According to rev-vdW-DF2, CH3CH(CH3)OH* dissociation to CH3CH(CH2)OH* + H* on F/Mo(110) with 10.7 F atoms/nm² (slab cell with a surface area of 1.12 nm²) (remark: this method missed its lab check on clean surfaces' barriers; the layer has a lower arrangement that the search missed; the layer rearranges into a higher form than its reference, and a lower one may exist; any barrier to entering the layer is left out) has a transition-state energy referenced to the vapor-phase reactant of -0.25 eV. According to optB88-vdW//rev-vdW-DF2, the reaction Ru(EtCp)2* → Ru(EtCp)* + (EtCp)* on Ru(10-15) precovered with 5.9 NH per nm² (slab cell with a surface area of 1.69 nm²) (remark: the same calculation in rev-vdW-DF2 missed its lab check on clean surfaces' barriers; the barrier may be too high, as the path starts above the reactants' lowest state; the layer rearranges into a higher form than its reference, and a lower one may exist; the search may have missed a lower arrangement of the layer) has a transition-state energy referenced to the vapor-phase reactant of -0.87 eV and a coverage-induced shift of the transition-state energy from its clean-surface value, both relative to the gas phase of 1.99 eV.